Au₅Pd (P4/mmm, #123) / LDA / density of states within about 0.2 eV of the Fermi level 0.330 states/eV per atom